Crystal  Symmetry  Case  Method  Remark  Result  lab value
(100) YFe₂BSi surface  No. 107  thickness t = 7.4 Å  HSE06 hybrid DFT  -  net magnetic moment 0.99 μB/atom  -
(100) CaRhGeSi₂ surface  No. 107  thickness t = 8.3 Å  BLYP  -  work function 3.67 eV  -
SnGe₅  No. 20  Ga dopant on a Ge site (site 2 of 4), substitution level 1/20  DFT (PBEsol)  doubtful: it relaxed to a cell whose proportions differ from the given one's by over 8%  substitution energy 0.05 eV  -
Ba₃NiSb₂O₉  No. 164  neutral vacant O site (next to 1 Ni and 1 Sb), supercell of 30 atoms  PBEsol+DMFT  -  largest lasting moment of a d shell in the paramagnet 1.862 μB; largest instantaneous moment of a d shell 1.900 μB  -
Y3PdIn2Al3  P31m  neutral B interstitial, 27-atom cell  DFT (PBEsol)  -  density of states within about 0.4 eV of the Fermi level 0.379 states/eV per atom  -
Al3GaSe2S2Te2  P1  -  HSE12  doubtful: it includes the strain energy of another functional's geometry  energy of mixing from Ga2SeSTe and Al2SeSTe in the Cc structure 3.620 meV/atom  -
Pd₂AgB  No. 160  neutral interstitial N atom, supercell of 28 atoms  r2SCAN meta-GGA  -  largest shift of a host atom 1.341 Å  -
ordered Ge₀.₃₇₅Si₀.₆₂₅  No. 121  neutral Ge on the Si site (next to 3 Ge and 1 Si), 64-atom host supercell, Ge-rich regime  r2SCAN meta-GGA  -  formation energy 0.02 eV  -
MnFe₂Ga  No. 71  -  r2SCAN meta-GGA  doubtful: it includes the strain energy of another functional's geometry  formation energy 0.01 eV/atom  -
InTeH  P1  Zr substituting for In (site 2 of 2), 1 in 8  DD-r2SCANH  doubtful  calculated widest gap near the Fermi level 1.094 eV  -
Si  P21/m  (110) surface, 9.7 Å film, hydrogen-capped  HSE06 hybrid DFT  -  calculated smallest direct gap 2.086 eV; surface energy relative to the bulk and H2 molecules 0.045 J/m²  bulk Si (Fd-3m): smallest direct gap 3.4 eV (298 K, at Γ)
(010) CsI₂Br surface  No. 62  thickness t = 13.1 Å  PBEsol+D3(BJ)  -  ionization energy 5.79 eV  -
IrAl6Si2  P-62m  (10-10) surface, 17.3 Å film  mBEEF  doubtful: it includes the strain energy of another functional's geometry  surface energy 0.83 J/m2  -
Ca₂RuSi₂  No. 12  -  PET-MAD-S 1.6 (machine-learned potential)  -  formation energy -0.61 eV/atom  -
BaAu₂VSe₄  No. 23  -  BEEF-vdW  -  net magnetic moment 0.12 μB/atom  -
(001) RuRh₂ surface  No. 139  thickness t = 5.7 Å  DFT-LDA  -  work function 5.13 eV  -
MgY₃N  No. 167  -  DFT (PBEsol)  -  volume 22.4 Å³/atom  -
ordered PbSbO₂I₀.₅Cl₀.₅  No. 38  -  r2SCAN meta-GGA  -  volume 20.9 Å³/atom  -
IrSn  P-3m1  Ge substituting for Ir, 1 in 18  HISS  -  density of states within about 0.4 eV of the Fermi level 0.300 states/eV per atom  -
KNa2Au3P2  R-3m  -  OFR2  -  volume 22.5 Å³/atom  -
MgTeMoO₆  -  vanadium dopant on a Mo site in a sheet, substitution level 1/4  DFT (PBEsol)  -  net spin moment of the cell 1 μB; largest spin moment on one atom 0.217 μB  -
Ag5Al2  R-3m  -  MACE-MPA-0 (machine-learned potential)  -  shear modulus (Hill average) 25.26 GPa; Young's modulus (Hill average) 68.35 GPa; elastic constant C11 110.0 GPa; elastic constant C12 63.79 GPa; elastic constant C13 52.63 GPa; elastic constant C33 141.2 GPa  -
(110) Y₄AlSe₂ surface  No. 63  thickness t = 7.6 Å  HSE06 hybrid DFT  doubtful: it includes the strain energy of another functional's geometry  surface energy 1.05 J/m2  -
GeSb₂Se₄  No. 160  -  LAK  -  calculated band gap 0.31 eV  -
Nb3Si2  P4/mbm  -  DFT (PBEsol)  -  volume 15.6 Å³/atom  -
Fe₃AlGe  No. 166  -  r2SCAN meta-GGA  -  density of states within about 0.2 eV of the Fermi level 0.449 states/eV per atom; spin polarisation near the Fermi level -13.32 %; largest spin moment on one atom 2.469 μB  -
ordered Mg₀.₄Cd₀.₂Zn₀.₄O  No. 5  In dopant on a Cd site, substitution level 1/4  r2SCAN meta-GGA  -  calculated widest gap near the Fermi level 1.657 eV; calculated gap between filled and empty levels 0.000 eV  -
Sc3CoCu2  Cmmm  -  HSE06 hybrid DFT  -  density of states within about 0.4 eV of the Fermi level 0.587 states/eV per atom; largest spin moment on one atom 1.649 μB  -
WGaSe₄  No. 12  -  SG4  -  formation energy -0.31 eV/atom  -
Nb₅Si₃  No. 69  -  r2SCAN meta-GGA  -  lattice constant a 9.313 Å; lattice constant b 9.314 Å; lattice constant c 11.88 Å  -
Sc₄RhPt₂Zn  No. 166  -  r2SCAN meta-GGA  -  volume 17.5 Å³/atom  -
(101̄0) HfCrP surface  No. 189  thickness t = 5.7 Å  PET-OMat-S (machine-learned potential)  -  surface energy 2.15 J/m2  -